First-principles data

amorphous SiO2 with 4.1 OH per nm², reaction O-H* + HfCp2Cl2 → O-Hf(C5H5)Cl2* + CpH (HfCp2Cl2 = dichlorobis(cyclopentadienyl)hafnium) at a full inhibitor layer of bis(dimethylamino)dimethylsilane (bound by SiMe2(NMe2)2 + H* → SiC4H12N* + C2H7N; 2.1 per nm²), less one molecule per cell,, 1.45 nm² cell
functional: r2SCAN+rVV10
remark: one patch of a glass that a learned potential made; the reference layer relaxed to a lower form; the slab has a lower form
Bader charge of the reacting O atom at the transition state: -1.48 e
Bader charge of the reacting H atom at the transition state: 0.43 e
Bader charge of the reacting Hf atom at the transition state: 2.38 e
Bader charge of the reacting C atom at the transition state: -0.20 e